crystal  case  functional  remark  result
aqueous oxidation of the Si-Si bond of SiH(OH)-SiH2 in the ring SiH(OH)(SiH2)3 (a cluster model of amorphous silicon) by HO2⁻  3 further explicit waters, etchant at 1 mol/L, multistep oxidation  r2SCAN-D4/SMD//B3LYP-D4  this method missed its lab check  Gibbs energy change ΔG for forming the prereaction complex from the separated reactants at 25 °C -16.6 kJ/mol; G(TS1) − G(separated reactants) for Si–O formation at 25 °C 10.0 kJ/mol; G(adduct intermediate) − G(separated reactants) at 25 °C -20.0 kJ/mol; G<sub>rel</sub> of TS2 (Si–O formation + Si–Si scission + O–O scission + H transfer, 25 °C, zero at isolated reactants) -35.0 kJ/mol; relative free energy of the product complex (PC) at 25 °C, with the sum of the isolated reactants set to zero -567.1 kJ/mol
vacant O site near the junction of Si<sub>4</sub>O<sub>5</sub>N<sub>2</sub> with the (001) surface of Si  4.7 Å into the amorphous Si4O5N2 from interface 1, total charge 0, reaction: among the atoms of Si-Si + H2O, a step that breaks O-H and forms Si-H  HSE06  one path at one site in one model; a more direct path may be much lower; may include a change elsewhere in the stack; not checked against measurements  ΔE‡ (forward) 0.15 eV; back-reaction barrier, E<sub>b</sub>,rev 3.47 eV